First-principles data

According to r2SCAN+rVV10//rev-vdW-DF2, the reaction Co(tmeda)Cl2(g) + 2 SiH3N(CH3)2(g) → CoSi2(s) + tmeda(g) + 2 HN(CH3)2(g) + H2(g) + 2 HCl(g) (tmeda: tetramethylethylenediamine) (remark: this method missed its lab check, putting depositions too far uphill) has an electronic contribution to the reaction energy of 0.37 eV, a reaction free energy ΔG(T = 200 °C, p_i = 1 bar for each gas) of -1.33 eV, a reaction free energy ΔG(T = 300 °C, p_i = 1 bar for each gas) of -1.68 eV and a reaction free energy ΔG(T = 400 °C, p_i = 1 bar for each gas) of -2.03 eV.

At the rev-vdW-DF2 level, the reaction MoO2F2(g) + SiH(CH3)3(g) → Mo(s) + SiF2(g) + 2 CO(g) + 7/2 H2(g) + CH3(g) (remark: this method missed its lab check, putting depositions too far uphill) shows an electronic contribution to the reaction energy of 6.61 eV, a reaction free energy ΔG(T = 200 °C, p_i = 1 bar for each gas) of 2.32 eV, a reaction free energy ΔG(T = 300 °C, p_i = 1 bar for each gas) of 1.59 eV and a reaction free energy ΔG(T = 400 °C, p_i = 1 bar for each gas) of 0.86 eV.

According to RPBE//rev-vdW-DF2, the reaction Ru(CH2CHCHCH2)(PhEt)(g) + 8 H2(g) → Ru(s) + 4 C2H4(g) + 4 CH4(g) (PhEt: ethylbenzene) (remark: this method missed its lab check, putting depositions too far uphill) has an electronic contribution to the reaction energy of -4.92 eV, a reaction free energy ΔG(T = 200 °C, p_i = 1 bar for each gas) of -4.21 eV, a reaction free energy ΔG(T = 300 °C, p_i = 1 bar for each gas) of -4.28 eV and a reaction free energy ΔG(T = 400 °C, p_i = 1 bar for each gas) of -4.32 eV.

At the r2SCAN+rVV10//rev-vdW-DF2 level, the reaction 6 Al(CH3)3(g) + 1/2 [ScBr3]2(g) → Al3Sc(s) + 3 AlBr(g) + 18 CH3(g) (remark: this method missed its lab check, putting depositions too far uphill) shows an electronic contribution to the reaction energy of 35.07 eV, a reaction free energy ΔG(T = 200 °C, p_i = 1 bar for each gas) of 24.24 eV, a reaction free energy ΔG(T = 300 °C, p_i = 1 bar for each gas) of 22.33 eV and a reaction free energy ΔG(T = 400 °C, p_i = 1 bar for each gas) of 20.43 eV.

According to optB88-vdW//rev-vdW-DF2, the reaction Mo(N(CH3)2)4(g) + 2/3 Si3H8(g) → MoSi2(s) + 4 CH3NCH2(g) + 14/3 H2(g) (remark: this method missed its lab check, putting depositions too far uphill) has an electronic contribution to the reaction energy of 1.86 eV, a reaction free energy ΔG(T = 200 °C, p_i = 1 bar for each gas) of -3.25 eV, a reaction free energy ΔG(T = 300 °C, p_i = 1 bar for each gas) of -4.15 eV and a reaction free energy ΔG(T = 400 °C, p_i = 1 bar for each gas) of -5.05 eV.

At the rev-vdW-DF2 level, the reaction Rh(MeCp)(chd)(g) + 24 HCOOH(g) → Rh(s) + 36 CO(g) + 39/2 H2(g) + 12 H2O(g) (chd: 1,3-cyclohexadiene) (remark: this method missed its lab check, putting depositions too far uphill) shows an electronic contribution to the reaction energy of 38.76 eV, a reaction free energy ΔG(T = 200 °C, p_i = 1 bar for each gas) of 3.90 eV, a reaction free energy ΔG(T = 300 °C, p_i = 1 bar for each gas) of -2.12 eV and a reaction free energy ΔG(T = 400 °C, p_i = 1 bar for each gas) of -8.15 eV.

According to RPBE//rev-vdW-DF2, the gas-to-solid reaction forming one NbSi2(s) from NbCl5(g) and 13/2 SiH3Cl(g), with 5/4 SiCl4(g), 13/4 SiH2Cl2(g) and 13/2 H2(g) as by-products (remark: this method missed its lab check, putting depositions too far uphill) has an electronic contribution to the reaction energy of -1.94 eV, a reaction free energy ΔG(T = 200 °C, p_i = 1 bar for each gas) of -3.53 eV, a reaction free energy ΔG(T = 300 °C, p_i = 1 bar for each gas) of -3.83 eV and a reaction free energy ΔG(T = 400 °C, p_i = 1 bar for each gas) of -4.13 eV.

According to rev-vdW-DF2, the reaction 21 CuAl2(s) + Cu(hfac)2(g) → 4/3 Al2O3(s) + 10/3 Al4C3(s) + 4 AlF3(s) + 22 CuAl(s) + H2(g) (hfac: hexafluoroacetylacetonate) (remark: this method missed its lab check, putting depositions too far uphill) has an electronic contribution to the reaction energy of -52.07 eV, a reaction free energy ΔG(T = 200 °C, p_i = 1 bar for each gas) of -50.04 eV, a reaction free energy ΔG(T = 300 °C, p_i = 1 bar for each gas) of -49.50 eV and a reaction free energy ΔG(T = 400 °C, p_i = 1 bar for each gas) of -48.96 eV.

According to rev-vdW-DF2, the reaction 5 TaN(s) + (CH3)3CNH2(g) → Ta5N6(s) + 5/4 C(s) + 11/4 CH4(g) (remark: not checked against measurements) has an electronic contribution to the reaction energy of -1.38 eV, a reaction free energy ΔG(T = 200 °C, p_i = 1 bar for each gas) of -2.75 eV, a reaction free energy ΔG(T = 300 °C, p_i = 1 bar for each gas) of -2.98 eV and a reaction free energy ΔG(T = 400 °C, p_i = 1 bar for each gas) of -3.21 eV.

At the RPBE//rev-vdW-DF2 level, the reaction IrCp(CO)2(g) + 5/8 N2H4(g) → Ir(s) + 3/4 CpH(g) + 5/4 HCN(g) + 2 CO(g) + 7/8 H2(g) (remark: this method missed its lab check, putting depositions too far uphill) shows an electronic contribution to the reaction energy of 2.36 eV, a reaction free energy ΔG(T = 200 °C, p_i = 1 bar for each gas) of -0.30 eV, a reaction free energy ΔG(T = 300 °C, p_i = 1 bar for each gas) of -0.77 eV and a reaction free energy ΔG(T = 400 °C, p_i = 1 bar for each gas) of -1.24 eV.

According to r2SCAN+rVV10//rev-vdW-DF2, the reaction 3 Rh(Me-amd)(CO)2(g) + 4 SiH3CH3(g) → Rh3Si4(s) + 3 HMe-amd(g) + 2 C2H4(g) + 6 CO(g) + 13/2 H2(g) (HMe-amd: N,N'-dimethylacetamidine, Me-amd: N,N'-dimethylacetamidinate) (remark: this method missed its lab check, putting depositions too far uphill) has an electronic contribution to the reaction energy of 1.03 eV, a reaction free energy ΔG(T = 200 °C, p_i = 1 bar for each gas) of -5.58 eV, a reaction free energy ΔG(T = 300 °C, p_i = 1 bar for each gas) of -6.83 eV and a reaction free energy ΔG(T = 400 °C, p_i = 1 bar for each gas) of -8.07 eV.

At the RPBE//rev-vdW-DF2 level, the heterogeneous reaction Ni(PF3)4(gas) + 2 SiCl4(gas) + 4 H2(gas) → NiSi2(solid) + 4 PF3(gas) + 8 HCl(gas) (remark: this method missed its lab check, putting depositions too far uphill) shows an electronic contribution to the reaction energy of 6.00 eV, a reaction free energy ΔG(T = 200 °C, p_i = 1 bar for each gas) of 1.90 eV, a reaction free energy ΔG(T = 300 °C, p_i = 1 bar for each gas) of 1.10 eV and a reaction free energy ΔG(T = 400 °C, p_i = 1 bar for each gas) of 0.32 eV.

At the rev-vdW-DF2 level, the reaction Ti(CH3)Cl3(g) + 7/6 Si3H8(g) → TiSi2(s) + 3/2 SiCl2(g) + 25/6 H2(g) + CH4(g) (remark: this method missed its lab check, putting depositions too far uphill) shows an electronic contribution to the reaction energy of 0.37 eV, a reaction free energy ΔG(T = 200 °C, p_i = 1 bar for each gas) of -2.01 eV, a reaction free energy ΔG(T = 300 °C, p_i = 1 bar for each gas) of -2.47 eV and a reaction free energy ΔG(T = 400 °C, p_i = 1 bar for each gas) of -2.93 eV.

According to optB88-vdW//rev-vdW-DF2, the reaction Ni(acac)2(g) + AlI3(g) + 5/2 H2(g) → NiAl(s) + 2 CH3CCC(CH3)O(g) + 2 H2O(g) + 3 HI(g) (acac: acetylacetonate) (remark: this method missed its lab check, putting depositions too far uphill) has an electronic contribution to the reaction energy of 5.53 eV, a reaction free energy ΔG(T = 200 °C, p_i = 1 bar for each gas) of 2.95 eV, a reaction free energy ΔG(T = 300 °C, p_i = 1 bar for each gas) of 2.43 eV and a reaction free energy ΔG(T = 400 °C, p_i = 1 bar for each gas) of 1.91 eV.

According to rev-vdW-DF2, the reaction TaCl5(g) + 11 SiH2Cl2(g) → TaSi2(s) + 9 SiHCl3(g) + 13/2 H2(g) (remark: this method missed its lab check, putting depositions too far uphill) has an electronic contribution to the reaction energy of -2.11 eV, a reaction free energy ΔG(T = 200 °C, p_i = 1 bar for each gas) of -3.55 eV, a reaction free energy ΔG(T = 300 °C, p_i = 1 bar for each gas) of -3.80 eV and a reaction free energy ΔG(T = 400 °C, p_i = 1 bar for each gas) of -4.06 eV.

According to rev-vdW-DF2, the reaction Ti(CH3CH(CH3)O)4(g) + 3/2 [AlCl3]2(g) + 5/2 H2(g) → Al3Ti(s) + 4 CH3C(CH3)O(g) + 9 HCl(g) (remark: this method missed its lab check, putting depositions too far uphill) has an electronic contribution to the reaction energy of 16.52 eV, a reaction free energy ΔG(T = 200 °C, p_i = 1 bar for each gas) of 9.93 eV, a reaction free energy ΔG(T = 300 °C, p_i = 1 bar for each gas) of 8.70 eV and a reaction free energy ΔG(T = 400 °C, p_i = 1 bar for each gas) of 7.49 eV.

According to r2SCAN+rVV10//rev-vdW-DF2, the reaction Ru(C6H6)(chd)(g) + 3 [Al(N(CH3)2)3]2(g) → RuAl6(s) + chd(g) + C6H6(g) + 17/2 HN(CH3)2(g) + 19/2 CH3NCH2(g) + 1/2 H2(g) (chd: 1,3-cyclohexadiene) (remark: this method missed its lab check, putting depositions too far uphill) has an electronic contribution to the reaction energy of 20.00 eV, a reaction free energy ΔG(T = 200 °C, p_i = 1 bar for each gas) of 5.41 eV, a reaction free energy ΔG(T = 300 °C, p_i = 1 bar for each gas) of 2.63 eV and a reaction free energy ΔG(T = 400 °C, p_i = 1 bar for each gas) of -0.14 eV.